Calculated properties

1. TlSnSbBr6 (P312), -3.6% biaxial strain in the (0001) plane: DFT (r2SCAN) strain energy per atom 7.023 meV atom⁻¹, ⟨σ∥⟩ (tension positive) -0.778 GPa
2. IrTe6Br3 (R-3c), +0.75% uniaxial strain along [0001]: rev-vdW-DF2 hole conductivity effective mass (directional harmonic mean) 0.622 m_0, strain energy per atom 0.261 meV atom⁻¹, uniaxial stress (tension positive) 0.388 GPa
3. kesterite CZTS, at 16 GPa: mTASK calculated direct band gap 1.716 eV
4. Ag4Pd2Ti (C2/m): DFT (PBEsol) calculated energy band gap 0.0 eV
5. ordered Ta0.5Nb0.5As (Imm2), +2.4% biaxial strain in the (001) plane: hybrid DFT (HSE06) volume per atom 18 Å³/atom
6. VGe2 (vanadium digermanide) (P6222): CHGNet 0.3.0 (machine-learned potential) total energy with respect to the MoSi2 structure type -36.23 meV atom⁻¹
7. Sn3Ti3Ta2Zr (Amm2): r²SCAN+SOC volume per atom 19 Å³/atom
8. In7P5As2 (I-4m2), +4.5% biaxial strain in the (100) plane: PET-OMAD-S (machine-learned potential) volume per atom 28 Å³/atom
9. Sn2Cu2AgAu2 (C2/m): DFT (r2SCAN) formation enthalpy 0.0 eV per atom
10. Tl2ScYSe4 (P-1), P-1 order: hybrid DFT (HSE06) (remark: doubtful: it includes the strain energy of another functional's geometry) relative energy E_rel (reference: P2/m ordering) -2.735 meV atom⁻¹
11. UAsTe (I4/mmm): DFT (r2SCAN) density of states within about 0.2 eV of the Fermi energy 0.928 states/eV per atom, spin polarization near the Fermi level 79.10 %, largest local spin magnetic moment μ_spin 2.342 Bohr magnetons; vs measured: ordered moment 1.6 μB (UGeTe type, for U)
12. YSiGe (P63/mmc): DFT (PBEsol) density of states within about 0.4 eV of the Fermi energy 0.541 states/eV per atom, relative energy E_rel (reference: P6/mmm ordering) 5.314 meV atom⁻¹